pristine TiN(100) against an amorphous Al2O3 surface carrying 7.2 OH groups per nm², initial uptake of Mo(C6H6)2 after the inhibitor acetic acid (100 Pa; a layer with a one-molecule gap in each cell wherever it stays), partial pressure of the precursor: 10 Pa by transition-state theory on rev-vdW-DF2//r2SCAN+rVV10 (no better than guessing on published processes) (remark: this method missed its lab check on sticking probabilities; first steps on ideal surfaces, not a film's selectivity; one patch of a glass that a learned potential made; the slab has a lower form; this approach missed its lab check on selectivity; uptake on Al2O3 is rough; uptake on TiN(100) is rough) -> log10 of the uptake rate on TiN(100) over that on Al2O3 at 150 °C -10.3, log10 of the uptake rate on TiN(100) over that on Al2O3 at 250 °C -8.3, log10 of the uptake rate on TiN(100) over that on Al2O3 at 350 °C -7.5